{"formula": "WAlN2", "sg": "P3m1", "xc": "DFT (r2SCAN)", "density of states within about 0.2 eV of the Fermi level [states/eV per atom]": 0.667, "mean Fermi velocity [10⁵ m/s]": 2.378}
{"formula": "Co3Pt3Cu2", "sg": "#160", "xc": "revPBE", "density of states within about 0.2 eV of the Fermi level [states/eV per atom]": 0.765, "spin polarisation near the Fermi level [%]": -50.93, "largest spin moment on one atom [μB]": 1.968}
{"formula": "cobalt dibromide", "case": "nanosheet, uniaxial Δa/a0 = +0.8%, with a the shortest lattice vector", "xc": "DFT (PBEsol)", "density of states within about 0.2 eV of the Fermi level [states/eV per atom]": 1.603, "spin polarisation near the Fermi level [%]": -90.13, "largest spin moment on one atom [μB]": 2.363, "energy relative to the unstrained cell [meV/atom]": 0.076, "uniaxial stress, positive in tension [N/m]": 0.171}
{"formula": "lanthanum monobismuthide", "sg": "#225", "xc": "MS2", "density of states within about 0.2 eV of the Fermi level [states/eV per atom]": 0.146}
{"formula": "CuZr", "sg": "#221", "case": "-0.5% [110] uniaxial strain", "xc": "DFT (PBEsol)", "density of states within about 0.2 eV of the Fermi level [states/eV per atom]": 1.362, "mean Fermi velocity [10⁵ m/s]": 2.973, "energy relative to the unstrained cell [meV/atom]": 0.131, "uniaxial stress, positive in tension [GPa]": -0.368}
{"formula": "double perovskite strontium copper tungstate", "xc": "DFT (PBE)", "remark": "doubtful", "density of states within about 0.2 eV of the Fermi level [states/eV per atom]": 0.111, "spin polarisation near the Fermi level [%]": -42.65}
{"formula": "alpha-tantalum metal", "xc": "DFT (PBEsol)", "density of states within about 0.2 eV of the Fermi level [states/eV per atom]": 1.301, "mean Fermi velocity [10⁵ m/s]": 6.139}
{"formula": "TaWN2", "sg": "#156", "case": "-1% [0001] uniaxial strain", "xc": "DFT (r2SCAN)", "density of states within about 0.2 eV of the Fermi level [states/eV per atom]": 0.695, "mean Fermi velocity [10⁵ m/s]": 2.909, "energy relative to the unstrained cell [meV/atom]": 1.111, "uniaxial stress, positive in tension [GPa]": -3.079}
{"formula": "hcp Ag", "sg": "P63/mmc", "case": "+0.5% uniaxial strain along [0001]", "xc": "DFT (PBE)", "density of states within about 0.2 eV of the Fermi level [states/eV per atom]": 0.294, "energy relative to the unstrained cell [meV/atom]": 0.153, "uniaxial stress, positive in tension [GPa]": 0.562}
{"formula": "TaSn", "sg": "#164", "xc": "DFT (PBE)", "remark": "doubtful", "density of states within about 0.2 eV of the Fermi level [states/eV per atom]": 0.651}
{"formula": "bct Sn", "sg": "I4/mmm", "xc": "PBE+D3", "density of states within about 0.2 eV of the Fermi level [states/eV per atom]": 0.518, "mean Fermi velocity [10⁵ m/s]": 15.43, "shear modulus (Hill average) [GPa]": 8.14, "Young's modulus (Hill average) [GPa]": 23.11, "elastic constant C11 [GPa]": 59.53, "elastic constant C12 [GPa]": 42.03, "measured": "Sn (I41/amd): shear modulus 18 GPa (cast); Sn (β, I41/amd): Young's modulus 50 GPa (298 K)"}
{"formula": "hexagonal CoNiP", "sg": "#189", "xc": "DFT (LDA)", "remark": "doubtful", "density of states within about 0.2 eV of the Fermi level [states/eV per atom]": 0.589}